{"formula": "HfSiO₄", "sg": "I4₁/amd, #141", "case": "nearest-neighbor F_O–N_O pair, net charge -1, electron spin 1/2, roughly Cs local symmetry", "xc": "r2SCAN on HSE06 geometries", "remark": "this charge is never the stable one", "sum of F atomic spin populations [electrons]": 0.00, "sum of Hf atomic spin populations [electrons]": 0.07, "sum of N atomic spin populations [electrons]": 0.07, "sum of O atomic spin populations [electrons]": 0.33, "sum of Si atomic spin populations [electrons]": 0.53}
{"formula": "a single Mg adatom on bare rutile TiO2(110)", "case": "unreacted with the surface", "xc": "PBEsol", "remark": "the same calculation in r2SCAN+rVV10 missed its lab check; depends on the slab's thickness", "energy gain on adsorption of an isolated atom, E(slab) + E(free atom) − E(adatom/slab) [eV]": 2.34}
{"formula": "adsorbate-free TiN(100)", "case": "one impact of a neutral 25 eV F atom, incident along the normal, aimed at a point 0.1 Å from the highest Ti atom, on a line that passes 0.10 Å from Ti 0.2 Å below the top and 0.10 Å from N 2.2 Å below the top, slab at 0 K, at the moment of the greatest force on the projectile", "xc": "r2SCAN molecular dynamics", "remark": "one trajectory, not a mean", "total force on the impinging particle [eV/Å]": 114.1, "distance r from the incident particle to the nearest Ti atom [Å]": 1.10, "depth z of the projectile (z = 0 at the topmost host atom, z > 0 below) [Å]": -0.90, "E_kin,proj [eV]": 1.84}
{"formula": "orthorhombic (Pca2_1) Hf₀.₅Zr₀.₅O₂(001) ferroelectric capacitor with Ti(0001) electrodes at zero bias", "case": "8 cation planes thick, ordered alloy, hcp Ti strained to fit the film, abrupt single-domain model, polarization counted from cubic fluorite, polarized from bottom to top, with one O moved from the film's outermost layer into the electrode at the top interface, one per 79 Å², neutral cell", "xc": "r2SCAN+rVV10", "remark": "not checked against measurements; the film became distorted at an interface", "relaxed d_min(vac–Zr) [Å]": 2.09, "relaxed d_min(vac–O) [Å]": 2.29, "relaxed d_min(vac–Hf) [Å]": 1.92, "relaxed O–Ti nearest-neighbor distance of the moved O [Å]": 2.04}
{"formula": "amorphous In-Zn oxide (In:Zn = 5:1)", "case": "O atom (bonded to 3 In and 1 Zn; 3.29 Å from the defect) at an O vacancy (charge 0; the missing O was bonded to 3 In; nearest metals In at 1.8 Å, In at 1.9 Å, In at 2.2 Å, Zn at 3.4 Å and Zn at 3.5 Å)", "xc": "HSE06 on r2SCAN geometries", "remark": "such values missed their lab check; a learned potential made the glass; it may ionize in a larger cell; includes a lasting rearrangement of the glass", "C_Q (e²qQ/h) of ¹⁷O [MHz]": -3.18}
{"formula": "the reaction Al(N(CH3)2)3F* → Al(N(CH3)2)2F* + N(CH3)2* on Al/Ru-terminated RuAl(110)", "xc": "harmonic transition-state theory on rev-vdW-DF2", "remark": "this method missed its lab check on barriers", "base-10 logarithm of the forward reaction rate constant in s⁻¹ at 200 °C": 10.1, "base-10 logarithm of the forward reaction rate constant in s⁻¹ at 300 °C": 10.5, "base-10 logarithm of the forward reaction rate constant in s⁻¹ at 400 °C": 10.8, "log10 of the reverse rate constant in s⁻¹ at 300 °C, per site at unit coverages": 6.0}
{"formula": "the reaction Ir(cyclo[C(CHCH3)CHCHCHCH])* → Ir* + cyclo[C(CHCH3)CHCHCHCH]* on Ir(111) precovered with 3.9 N per nm²", "case": "1.03 nm² cell", "xc": "RPBE//rev-vdW-DF2", "remark": "this method puts whole depositions too far uphill", "ΔE of reaction with adsorbates at infinite separation [eV]": 0.80}
{"formula": "pristine Ru(0001)", "case": "Co atom (bonded to 10 C) of intact adsorbed CoCp2, adsorbed at an areal density of 0.99/nm²", "xc": "r2SCAN ΔSCF on r2SCAN+rVV10 geometries", "remark": "its lab check passed, but had no case like this; may be in another magnetic state; its calibration, in a metal, may not carry over; less sure for a transition metal in a compound", "Co 2p3/2 BE (vs. EF, one-point calibration to experiment) [eV]": 778.25}